DFT results

Experiment gives GaN (P63mc) a defect level above the valence band of 169 meV, or 0.169 eV (for Ca, acceptor, ion-implanted, approximate) and a defect level above the valence band of 169 meV (for Ca, acceptor). We ran DFT-HSE06 on a Ca_Ga center in wurtzite GaN (μ_tot(q = 0) = 1 μB, μ_tot(q = -1) = 0 μB) and found that its ε(-/0) − Ev is 0.49 eV and its Ec − ε(-/0) is 2.72 eV.

When vanadium on the titanium sublattice at the γus configuration for (10-10) slip by 1/3[-12-10] in Ti [P63/mmc, hexagonal] is calculated with DFT-r2SCAN (remark: an electronic state is unsure; this method probably overstates the magnetism), the magnetic moment of the vanadium atom on the lattice site closest to the fault is 2.01 Bohr magnetons and the local magnetic moment on V in the bulk-like region away from the fault is 1.78 Bohr magnetons.

We ran DFT-HSE06 on a Ta_Si center in 4H-SiC (most favourable atomic arrangement for each defect charge) (remark: not checked against measurements) and found that its ε(0/+) − Ev is 2.50 eV, its rate of change with pressure of ET − EV for the (+1/0) level is 7 meV/GPa and its pressure dependence of the (+1/0) level depth below EC, d(EC − ET)/dP is -5 meV/GPa.

When Al8Mo3 [C2/m, monoclinic] is calculated with TASK (remark: not checked against measurements; it has a gap in HSE06, so may be no metal), the ballistic conductance per unit area across the (001) plane is 0.0159 ×10¹⁵ S/m², the ballistic conductance per unit area across the (100) plane is 0.0163 ×10¹⁵ S/m², the ballistic conductance per unit area across the (010) plane is 0.0111 ×10¹⁵ S/m², the ballistic conductance per unit area across the (110) plane is 0.0120 ×10¹⁵ S/m², the ballistic conductance per unit area across the (101) plane is 0.0166 ×10¹⁵ S/m² and the ballistic conductance per unit area across the (011) plane is 0.0119 ×10¹⁵ S/m².

When the gas-phase reaction Fe(CO)4(thf) → Fe(CO)4 + THF (thf: tetrahydrofuran) is calculated with a collision-limit estimate on ωB97M-V//PBE0-D3(BJ) (remark: not checked against measurements; unsure, as CCSD(T) disagrees; a ground state's spin is unsure; at the collision or kT/h limit), the log10 of the upper limit to the high-pressure-limit rate constant (s⁻¹) at 300 °C is 13.1 and the log10 of the upper limit to the high-pressure-limit rate constant (s⁻¹) at 400 °C is 13.1.

We ran r²SCAN+rVV10 on a C atom (in C6H14NSi; bonded to H, N and 2 C; one of 2 alike) of reacted SiH3(NiPr2) (split into C6H14NSi (on O and Ru) and 3 × H (on Ru)) on (0001) face of ruthenium with 25% of its hcp hollows filled by oxygen in a 2×2 superstructure (adsorbate coverage of 0.99 per nm²) (remark: other products may be lower) and found that its carbon–hydrogen bond length is 1.09 Å, its carbon–nitrogen bond length is 1.48 Å, its d(C–C) is 1.53 Å and its height relative to the topmost heavy atom of the surface before adsorption is 3.5 Å.

When a single copper adatom on bare WC(0001) ending in W is calculated with r²SCAN+rVV10, the d(ad–W), shortest, most stable site is 2.55 Å, the adatom height at the lowest-energy site, relative to the outermost atom of the clean surface is 1.90 Å, the Bader charge at the most stable site is -0.23 e and the abs(μ_spin) on the adatom (Hirshfeld, lowest site) is 0.00 Bohr magnetons.

We ran r²SCAN + Boltzmann transport with a constant relaxation time on Chevrel LiMo6Se8 (relaxed using the r2SCAN functional) (remark: this method missed its lab check on Hall coefficients for a constant mean free path; the mean Hall coefficient's sign depends on the scattering that is assumed) and found that its ordinary RH (B ∥ a, B → 0, 295 K) is -4.63 ×10⁻¹⁰ m³/C, its initial slope dρ_H/dB of the ordinary Hall resistivity at 295 K for B ∥ c (negative if electron-like) is -1.85 ×10⁻¹⁰ m³/C and its orientationally averaged weak-field ordinary Hall coefficient at 295 K is -3.71 ×10⁻¹⁰ m³/C.

We ran HSE06+D3(BJ)//r²SCAN+rVV10 on a 2-atom Mo cluster on monolayer 1T-PtSe2 (lowest form found, unreacted with the surface) (remark: the same calculation in r2SCAN+rVV10 missed its lab check; rests on an intact structure that is metastable against reacting with the surface; the program warned about an electronic state) and found that its average adatom–adatom binding energy per atom of the cluster, isolated-adatom reference (positive = attractive) is 0.73 eV and its ΔE for detaching one adatom to infinite separation on the surface is 1.45 eV.

We ran ωB97M-V//r²SCAN+rVV10 on the etch step (*Si)2SiF2 + HCl(g) → (*Si)SiClF2 + *SiH (HCl breaking the Si-Si back bond; once the site has reacted with 1 HF) on Si(111) with one H bonded to every outermost Si atom (surface unit cell of 1.15 nm²) (remark: not checked against measurements) and found that its pre-reaction adsorption energy, negative for a bound state is -0.20 eV and its product energy with respect to the separated reactants is -0.80 eV.

When Au on Zn's site in wurtzite ZnO [P63mc] (charge -1, Au relaxed off the site, no free-carrier scattering, 1e20 defects/cm³) is calculated with PBEsol (partly with r²SCAN force constants) + T-matrix and Boltzmann transport (remark: the same calculation in r2SCAN missed its lab check on dopants that give free carriers; the defect's scattering is probably a little low), the average rate of phonon scattering by defects at 1.5 THz is 100 ns⁻¹, the average rate of phonon scattering by defects at 2 THz is 110 ns⁻¹, the average rate of phonon scattering by defects at 3 THz is 66 ns⁻¹ and the average rate of phonon scattering by defects at 4 THz is 63 ns⁻¹.

When the first intermediate in the aqueous cleavage of the Si-Si bond of SiH(OH)-SiH2 in the ring SiH(OH)(SiH2)4 (a cluster model of amorphous silicon) by HF2⁻ (3 further explicit waters, etchant at 1 mol/L, associative path; at this point: adduct) is calculated with B3LYP-D4/C-PCM, the Si-Si bond distance (bond to the leaving group) is 2.351 Å, the new Si–F bond length is 1.896 Å and the entering group–reaction centre–leaving group bond angle is 85 deg.

When the exchange reaction AlCl3(g) + Si2H6(g) → AlHCl2(g) + SiH3SiH2Cl(g) is calculated with PW6B95-D3(BJ)//ωB97X-D3(BJ) (remark: not checked against measurements; the saddle lies below the separated products), the 298 K activation enthalpy for the singlet channel measured from the separated-reactant asymptote is 51.8 kJ/mol.

When the elementary step BHI* + * → BH* + I* on Mo(321) is calculated with harmonic transition-state theory on r²SCAN+rVV10//rev-vdW-DF2 (remark: the same calculation in rev-vdW-DF2 missed its lab check on barriers), the log10 of the forward rate constant in s⁻¹ at 200 °C is 12.4, the log10 of the forward rate constant in s⁻¹ at 300 °C is 12.4, the log10 of the forward rate constant in s⁻¹ at 400 °C is 12.4 and the 300 °C reverse rate constant per site at unit coverages, log10(k/s⁻¹) is -3.3.

We ran B2GP-PLYP-D3(BJ)//ωB97X-D3(BJ) on the gas-phase dissociative electron attachment e⁻ + TaCl4(OEt) → TaCl3(OEt)⁻ + Cl (remark: not checked against measurements) and found that its thermochemical threshold at 0 K is 2.54 eV.

We ran DFT-r2SCAN on an O atom (bonded to 1 In and 2 Ga; 3.32 Å from the defect) at an O vacancy (charge +2; the missing O was bonded to 3 In and 1 Ga; nearest metals In at 2.4 Å, In at 2.6 Å, Ga at 2.7 Å, In at 3.0 Å and Zn at 3.6 Å) in a-InGaZnO4 at a low density of 4.75 g/cm³ (remark: not checked against measurements; a learned potential made the glass; the structure isn't a minimum in HSE06; includes a lasting rearrangement of the glass; without the cell's charged background, about 0.2 eV higher per unit of positive charge; with the core hole its sign may differ) and found that its initial-state ΔBE(O 1s) vs. the O mean in the defect-free film is -0.10 eV and its change in the atom's initial-state O 1s binding energy on introducing the defect is 0.08 eV.